First-principles data

## triclinic Ti<sub>2</sub>SSe<sub>3</sub> (P-1)
r2SCAN+D3(BJ) results
E<sub>form</sub>: -1.36 eV atom⁻¹

## monoclinic intermetallic Hg<sub>2</sub>InGa<sub>4</sub> (C2/m)
optB88-vdW results
remark: doubtful: it includes the strain energy of another functional's geometry
E<sub>form</sub>: 0.08 eV atom⁻¹

## rhombohedral CdHg<sub>3</sub>S<sub>3</sub>Se (R3m)
SevenNet-0 (machine-learned potential) results
E<sub>form</sub>: -0.11 eV atom⁻¹

## tetragonal intermetallic MgScBi (P4/nmm)
SG4 results
E<sub>form</sub>: -0.42 eV atom⁻¹

## trigonal intermetallic Cu<sub>3</sub>Ga<sub>2</sub> (P-3m1)
RPA@r2SCAN results
E<sub>form</sub>: -0.07 eV atom⁻¹

## tetragonal intermetallic Co<sub>4</sub>NiAl<sub>5</sub> (P4/mmm)
DFT (r2SCAN) results
E<sub>form</sub>: -0.56 eV atom⁻¹

## orthorhombic Ca<sub>4</sub>Ir<sub>2</sub>TiPtN<sub>4</sub> (Fmmm)
PET-OMat-S (machine-learned potential) results
E<sub>form</sub>: -0.79 eV atom⁻¹

## Li2CdSn (Fm-3m)
DFT-LDA results
E<sub>form</sub>: -0.39 eV atom⁻¹

## tetragonal BiAsS<sub>4</sub> (I-4)
DFT-LDA results
E<sub>form</sub>: -0.13 eV atom⁻¹

## monoclinic Y<sub>2</sub>FeMoCSi<sub>2</sub> (Cm)
DFT (r2SCAN) results
E<sub>form</sub>: -0.60 eV atom⁻¹

## tetragonal intermetallic Ti<sub>4</sub>RuFe<sub>3</sub> (I4/mmm), I4/mmm order with 42% unlike pairs
PET-OMat-S (machine-learned potential) results
E<sub>form</sub>: -0.49 eV atom⁻¹

## monoclinic C<sub>4</sub>H<sub>10</sub>N<sub>2</sub>S<sub>4</sub> (P2<sub>1</sub>/c)
r2SCAN+D3(BJ) results
E<sub>form</sub>: -0.16 eV atom⁻¹

## monoclinic HfSeS<sub>4</sub> (P2/m)
DFT (r2SCAN) results
remark: doubtful: it includes the strain energy of another functional's geometry
E<sub>form</sub>: -0.71 eV atom⁻¹

## orthorhombic intermetallic Ru<sub>3</sub>Pt<sub>2</sub>PdNi<sub>6</sub> (Pmm2)
vdW-DF-cx results
remark: doubtful: it includes the strain energy of another functional's geometry
E<sub>form</sub>: 0.14 eV atom⁻¹

## tetragonal intermetallic Sc<sub>4</sub>PtAuAg<sub>6</sub> (I4mm)
r2SCAN+rVV10+SOC results
E<sub>form</sub>: -0.51 eV atom⁻¹

## double perovskite Ba<sub>2</sub>NiOsO<sub>6</sub>
DFT (r2SCAN) results
remark: doubtful: it includes the strain energy of another functional's geometry
E<sub>form</sub>: -2.05 eV atom⁻¹

## MgSn4Se5 (I4/m)
hybrid DFT (HSE06) results
E<sub>form</sub>: -0.57 eV atom⁻¹

## monoclinic PtV<sub>2</sub>S<sub>2</sub>Se<sub>4</sub> (C2/m)
rVV10 results
E<sub>form</sub>: -0.59 eV atom⁻¹

## tetragonal intermetallic MgSc<sub>2</sub>Rh (P4/mmm)
PET-OMat-S (machine-learned potential) results
E<sub>form</sub>: -0.52 eV atom⁻¹

## monoclinic intermetallic Co<sub>6</sub>Al<sub>5</sub>Ga<sub>3</sub> (Pm)
SevenNet-l3i5 (machine-learned potential) results
E<sub>form</sub>: -0.47 eV atom⁻¹

## tetragonal intermetallic ZrIr<sub>8</sub> (I4/mmm)
DFT (PBEsol) results
E<sub>form</sub>: -0.23 eV atom⁻¹

## SnSeTe (C2/m)
optB88-vdW results
E<sub>form</sub>: -0.17 eV atom⁻¹

## rhombohedral calcium palladium aluminum germanide (CaPdAlGe) (R3m)
DFT (PBEsol) results
E<sub>form</sub>: -0.63 eV atom⁻¹

## tetragonal calcium barium titanium oxide (CaBaTi<sub>2</sub>O<sub>6</sub>) (P4mm)
optB88-vdW results
E<sub>form</sub>: -3.53 eV atom⁻¹